r²SCAN+rVV10 shifted to the HSE06 gap predicts that C₁₅H₁₄CoN₂O₄ [P1̄] has a zero-frequency electronic refractive index of 1.76, an ε_∞ of 3.09, a RI at 589 nm of 1.82, a long-wavelength birefringence of 0.365, a birefringence value (Δn) at λ = 589 nm of 0.470 and an Abbe number (ν_d) of 12. r²SCAN + spin-orbit coupling gives FeNiP₂Sr [I4̄m2] a magnetic anisotropy constant K of -0.15 MJ/m³ and a magneto-crystalline anisotropy energy E_MCA of -0.081 meV per magnetic atom. DFT (r2SCAN) gives Li4AgPu3S8 [R-3m] a minimum lithium–sulfur bond distance d_min of 2.69 Å, a minimum plutonium–sulfur bond distance d_min of 2.71 Å and a minimum silver–sulfur bond distance d_min of 2.77 Å. DFT (r2SCAN) gives GePtSr [P6̄m2] an avg. Bader vol. (Sr) of 19.1 Å³, an avg. Bader vol. (Pt) of 30.3 Å³ and an avg. Bader vol. (Ge) of 23.0 Å³.